DFT results

[r2SCAN] amorphous InGaZnO4, O atom (bonded to 1 In, 1 Ga and 1 Zn; 3.53 Å from the defect) at an O vacancy (charge 0; the missing O was bonded to 1 In, 2 Ga and 1 Zn; nearest metals In at 1.6 Å, Zn at 2.0 Å, Ga at 2.3 Å, Ga at 2.5 Å and Ga at 2.8 Å) (remark: not checked against measurements; a learned potential made the glass; with the core hole its sign may differ): initial-state oxygen 1s core-electron binding energy minus its mean value in the film without defects = -0.26 eV, O 1s binding energy shift without final-state effects, relative to the same atom in the absence of the defect = -0.06 eV
[PBEsol on HSE06 geometries] Al2O3 on In3GaZn2O8 (both amorphous), model's only O atom bonded to two Al and two Zn in the amorphous Al2O3 in a stack (remark: atoms' shifts narrowly missed their lab check; one small model of the interface; includes this model's interface dipole): initial-state O 1s chemical shift referenced to the mean peak position inside the amorphous In3GaZn2O8 layer = 0.23 eV